[PBE] D019 trititanium aluminide, (0001) face, 9.2-Å-thick slab: work function Φ = 4.37 eV